crystal & system & theory & remark & enthalpy at 298 K relative to the separated reactants [kJ/mol] \\
\hline
reactant complex of the gas-phase abstraction CuI + H → Cu + HI & spin-1/2 state & ωB97M-V//ωB97X-D3(BJ) & not checked against measurements & -114.2 \\